Relaxed structures from a DFT study of acetic acid adsorbed on bare diamond(100), with symmetric dimers (2×1)

They can include metastable forms and reference structures, such as a clean host or a free molecule. Learned potentials proposed many of the starting structures, and made any amorphous part.

A slab (C130H20O2), relaxed in r2SCAN+rVV10 with the first 64 atoms held:
152
Lattice="10.0616 0 0 0 10.0616 0 0 0 28" pbc="T T F"
H 0.001 0.067 5
H 2.516 0.067 5
H 5.032 0.066 5
H 7.547 0.067 5
H 0.001 2.549 5.038
H 2.516 2.549 5.038
H 5.032 2.549 5.038
H 7.547 2.549 5.038
H 0 5.096 5.001
H 2.516 5.096 5.001
H 5.031 5.096 5.001
H 7.546 5.096 5.001
H 0 7.579 5.038
H 2.516 7.579 5.038
H 5.031 7.579 5.038
H 7.546 7.579 5.038
C 0.001 0.481 6.013
C 2.516 0.481 6.013
C 5.032 0.481 6.013
C 7.547 0.481 6.013
C 0.001 2.103 6.038
C 2.516 2.103 6.038
C 5.032 2.103 6.038
C 7.547 2.103 6.038
C 0.001 5.511 6.014
C 2.516 5.511 6.014
C 5.031 5.511 6.014
C 7.547 5.511 6.014
C 0 7.133 6.038
C 2.516 7.133 6.038
C 5.031 7.133 6.038
C 7.547 7.133 6.038
C 1.258 0.115 6.818
C 3.774 0.115 6.818
C 6.289 0.115 6.818
C 8.805 0.115 6.818
C 1.258 5.146 6.818
C 3.774 5.146 6.818
C 6.289 5.146 6.818
C 8.804 5.146 6.818
C 1.258 2.451 6.853
C 3.774 2.451 6.853
C 6.289 2.451 6.853
C 8.805 2.451 6.853
C 1.258 7.481 6.852
C 3.774 7.481 6.853
C 6.289 7.481 6.853
C 8.804 7.481 6.853
C 1.258 3.819 7.641
C 3.774 3.819 7.641
C 6.289 3.819 7.641
C 8.804 3.819 7.641
C 1.258 8.85 7.641
C 3.774 8.85 7.641
C 6.289 8.85 7.641
C 8.804 8.85 7.641
C 1.258 1.255 7.83
C 3.774 1.255 7.829
C 6.289 1.255 7.83
C 8.805 1.255 7.829
C 1.258 6.286 7.829
C 3.774 6.286 7.83
C 6.289 6.286 7.83
C 8.804 6.286 7.83
C 0.001 3.82 8.564
C 2.516 3.821 8.564
C 5.031 3.82 8.564
C 7.546 3.82 8.563
C 2.516 8.852 8.562
C 5.035 8.85 8.57
C 7.547 8.851 8.566
C 10.058 8.85 8.57
C 0.001 1.258 8.68
C 2.516 1.258 8.68
C 5.031 1.257 8.68
C 7.547 1.258 8.68
C 2.516 6.288 8.679
C 5.034 6.29 8.685
C 7.547 6.288 8.682
C 10.059 6.29 8.685
C 0.001 2.564 9.437
C 2.516 2.565 9.437
C 5.031 2.564 9.437
C 7.547 2.564 9.437
C 2.516 7.596 9.432
C 7.547 7.594 9.442
C 5.042 7.594 9.452
C 10.051 7.594 9.452
C -0.001 0.015 9.599
C 2.516 0.015 9.598
C 5.033 0.015 9.599
C 7.547 0.015 9.598
C 0 5.043 9.597
C 2.516 5.044 9.598
C 5.031 5.043 9.597
C 7.546 5.042 9.596
C 1.258 2.567 10.273
C 3.774 2.567 10.273
C 6.289 2.566 10.273
C 8.804 2.566 10.273
C 1.259 7.598 10.269
C 3.772 7.599 10.27
C 6.316 7.596 10.302
C 8.777 7.596 10.302
C 1.259 0.016 10.54
C 3.774 0.015 10.54
C 6.29 0.015 10.539
C 8.804 0.016 10.538
C 1.259 5.044 10.539
C 3.773 5.044 10.539
C 6.287 5.04 10.536
C 8.806 5.04 10.536
C 1.258 1.378 11.327
C 3.774 1.377 11.327
C 6.289 1.377 11.326
C 8.804 1.378 11.326
C 6.289 3.707 11.349
C 8.805 3.707 11.35
C 1.26 6.409 11.318
C 3.773 6.409 11.319
C 6.301 6.394 11.329
C 8.79 6.395 11.326
C 1.259 8.742 11.345
C 3.775 8.74 11.344
C 1.258 3.708 11.352
C 3.773 3.708 11.351
C 6.301 8.745 11.355
C 8.792 8.747 11.355
C 0 1.85 12.009
C 2.516 1.85 12.009
C 5.032 1.851 12.007
C 7.547 1.851 12.007
C 0 3.224 12.024
C 2.516 3.225 12.024
C 5.032 3.225 12.025
C 7.547 3.226 12.025
C -0.001 6.881 11.985
C 2.516 6.881 12.007
C 5.033 6.885 11.982
C 2.516 8.256 12.019
C 5.035 8.26 12.011
C 10.059 8.261 12.003
C 7.547 6.762 12.132
C 7.544 8.325 12.15
O 7.541 8.363 13.576
C 7.58 6.88 13.712
H 9.502 6.837 13.898
O 8.727 6.449 14.338
H 5.487 6.747 14.284
H 6.418 5.24 14.423
C 6.45 6.325 14.543
H 6.672 6.547 15.586

A slab (C130H20O2), relaxed in r2SCAN+rVV10 with the first 64 atoms held:
152
Lattice="10.0616 0 0 0 10.0616 0 0 0 28" pbc="T T F"
H 0.001 0.067 5
H 2.516 0.067 5
H 5.032 0.066 5
H 7.547 0.067 5
H 0.001 2.549 5.038
H 2.516 2.549 5.038
H 5.032 2.549 5.038
H 7.547 2.549 5.038
H 0 5.096 5.001
H 2.516 5.096 5.001
H 5.031 5.096 5.001
H 7.546 5.096 5.001
H 0 7.579 5.038
H 2.516 7.579 5.038
H 5.031 7.579 5.038
H 7.546 7.579 5.038
C 0.001 0.481 6.013
C 2.516 0.481 6.013
C 5.032 0.481 6.013
C 7.547 0.481 6.013
C 0.001 2.103 6.038
C 2.516 2.103 6.038
C 5.032 2.103 6.038
C 7.547 2.103 6.038
C 0.001 5.511 6.014
C 2.516 5.511 6.014
C 5.031 5.511 6.014
C 7.547 5.511 6.014
C 0 7.133 6.038
C 2.516 7.133 6.038
C 5.031 7.133 6.038
C 7.547 7.133 6.038
C 1.258 0.115 6.818
C 3.774 0.115 6.818
C 6.289 0.115 6.818
C 8.805 0.115 6.818
C 1.258 5.146 6.818
C 3.774 5.146 6.818
C 6.289 5.146 6.818
C 8.804 5.146 6.818
C 1.258 2.451 6.853
C 3.774 2.451 6.853
C 6.289 2.451 6.853
C 8.805 2.451 6.853
C 1.258 7.481 6.852
C 3.774 7.481 6.853
C 6.289 7.481 6.853
C 8.804 7.481 6.853
C 1.258 3.819 7.641
C 3.774 3.819 7.641
C 6.289 3.819 7.641
C 8.804 3.819 7.641
C 1.258 8.85 7.641
C 3.774 8.85 7.641
C 6.289 8.85 7.641
C 8.804 8.85 7.641
C 1.258 1.255 7.83
C 3.774 1.255 7.829
C 6.289 1.255 7.83
C 8.805 1.255 7.829
C 1.258 6.286 7.829
C 3.774 6.286 7.83
C 6.289 6.286 7.83
C 8.804 6.286 7.83
C 0.003 3.821 8.562
C 2.511 3.815 8.576
C 5.035 3.817 8.576
C 7.544 3.822 8.564
C 0.005 8.85 8.559
C 2.515 8.851 8.567
C 5.03 8.851 8.564
C 7.544 8.851 8.559
C 0.003 1.259 8.678
C 2.513 1.257 8.689
C 5.035 1.259 8.688
C 7.545 1.261 8.679
C 0.002 6.29 8.675
C 2.517 6.287 8.68
C 5.032 6.286 8.683
C 7.544 6.29 8.677
C 7.551 2.57 9.44
C 10.059 2.566 9.437
C 0.002 7.596 9.433
C 2.516 7.594 9.437
C 5.03 7.594 9.437
C 7.545 7.597 9.434
C 2.502 2.553 9.465
C 5.043 2.561 9.463
C 0.005 0.007 9.584
C 2.512 0.016 9.608
C 5.029 0.011 9.6
C 7.546 0.008 9.583
C 2.517 5.044 9.598
C 5.034 5.041 9.606
C 0.002 5.051 9.586
C 7.544 5.05 9.591
C 1.218 2.557 10.317
C 3.772 2.559 10.291
C 6.322 2.563 10.315
C 8.809 2.582 10.268
C 1.259 7.594 10.272
C 3.773 7.595 10.274
C 6.289 7.596 10.272
C 8.805 7.601 10.267
C 3.771 0.013 10.548
C 6.288 0.005 10.532
C 8.814 0.015 10.496
C 1.259 5.045 10.527
C 3.776 5.041 10.546
C 6.294 5.044 10.548
C 8.8 5.054 10.512
C 1.248 0.01 10.553
C 8.809 1.393 11.209
C 6.311 1.349 11.336
C 3.769 1.374 11.339
C 1.238 3.715 11.335
C 8.812 3.727 11.299
C 1.257 6.405 11.322
C 3.774 6.405 11.329
C 6.291 6.409 11.327
C 8.803 6.41 11.315
C 6.288 8.737 11.346
C 8.807 8.748 11.343
C 1.214 1.363 11.385
C 3.775 3.704 11.36
C 6.314 3.712 11.388
C 1.257 8.734 11.351
C 3.772 8.736 11.354
C 7.607 1.709 12.04
C 5.044 1.837 12.02
C 2.497 1.851 12.027
C 2.501 3.229 12.02
C 5.044 3.214 12.032
C 2.515 6.876 12.009
C 5.033 6.88 12.009
C 7.55 6.885 12.002
C 10.059 6.878 12.003
C 2.514 8.251 12.025
C 5.032 8.255 12.025
C 7.549 8.261 12.018
C 10.06 8.253 12.018
C 9.958 1.786 12.139
C 7.601 3.27 12.121
C 10.045 3.386 12.112
H 10.029 3.788 13.122
O 9.497 1.388 13.439
C 8.085 1.733 13.502
O 7.81 3.19 13.557
H 7.607 9.992 14.515
C 7.465 1.004 14.642
H 6.401 1.232 14.688
H 7.938 1.314 15.575
